LiAlC (P63mc) by DFT (r2SCAN) → mass per unit volume 2.59 g cm⁻³, energy above the convex hull of competing phases 170 meV atom⁻¹, E$_{coh}$ 4.32 eV/atom
ZnBe$_4$Ni$_5$ (R$\bar{3}$m) by DFT (r2SCAN) → volume per atom 9 Å3/atom
ReLa$_6$O$_{12}$ (R$\bar{3}$) by DFT (r2SCAN) (remark: the magnetic order is undecided) → total magnetic moment per atom 0.1 μB per atom
InPd$_5$Zr$_3$ (P4/nmm) by DFT (r2SCAN) → total magnetic moment per atom 0.0 μB per atom
NiHgF$_6$(10$\bar{1}$7) surface (R$\bar{3}$) by r2SCAN+rVV10 (remark: about 1.1 eV more on a face of like energy; a learned potential puts a cut that couldn't be used 0.16 J/m² lower) → semilocal IP 9.25 eV, electron affinity E$_{ea}$ calculated with a semilocal XC functional 7.41 eV
GdTiTaO6 (Pna21) by DFT (r2SCAN) → G-modulus 97 GPa, Young's modulus 250 GPa
Cd$_3$K$_2$Te$_4$ (Pm) by G0W0 with spin-orbit coupling → theoretical band gap 2.5 eV; vs experimental value: Cd3K2Te4 (phase not stated): band gap 2.26 eV
SnCs$_6$O (C2/m) by DFT (r2SCAN) → ΔH$_f$ -0.5 eV/atom